{"formula": "CaSbAsO6", "sg": "P312", "case": "neutral oxygen vacancy, 27-atom cell, from the pure elements", "xc": "MACE-MPA-0 (machine-learned potential)", "formation enthalpy [eV]": 3.7}
{"formula": "zinc-blende cadmium(II) selenide", "case": "(110) face, 6.6 Å film", "xc": "HSE06@PBE", "valence band maximum below the vacuum level [eV]": 6.2, "observed": "CdSe (phase not stated): ionisation energy = 6.62 eV (single crystal, (110) face, 1x1 surface)"}